First-principles data

## CdZnZrY in I4/mmm, No. 139
N12 results
density of states within about 0.4 eV of the Fermi level: 0.851 states/eV per atom
highest zone-centre vibration of the computed cell: 192.1 cm⁻¹

## Cu4Hg4As3P in I4mm, No. 107
HSE06 results
density of states within about 0.4 eV of the Fermi level: 0.263 states/eV per atom

## A15 iron in Pm-3n, No. 223
optB88-vdW results
density of states within about 0.4 eV of the Fermi level: 1.343 states/eV per atom
spin polarisation near the Fermi level: 15.37 %
largest spin moment on one atom: 2.255 μB
expt.: Fe (γ (fcc)): ordered moment = 0.7 μB (for Fe, precipitates in fcc copper, 1.5-4.6 K, neutron diffraction)

## Pd3Nb in Fmmm, No. 69
rev-vdW-DF2 results
density of states within about 0.4 eV of the Fermi level: 0.526 states/eV per atom

## LaNi4Ge in Cmmm
r²SCAN results
density of states within about 0.4 eV of the Fermi level: 0.626 states/eV per atom
highest zone-centre vibration of the computed cell: 282.1 cm⁻¹

## Cu4Sr3BaSb4 in C2/m, No. 12
PBEsol results
density of states within about 0.4 eV of the Fermi level: 0.220 states/eV per atom

## PtCuRu2O8 in Immm, No. 71, -1.5% (100) biaxial strain
LDA results
density of states within about 0.4 eV of the Fermi level: 0.623 states/eV per atom

## GaV3C2 in P63/mmc, No. 194
HSE06 results
density of states within about 0.4 eV of the Fermi level: 0.365 states/eV per atom